{"compound": "FePt", "space_group": "Imma", "method": "r²SCAN with spin-orbit coupling in second variation", "orbital magnetic moment of the most magnetic atom (r2SCAN) [μ_B]": 0.061}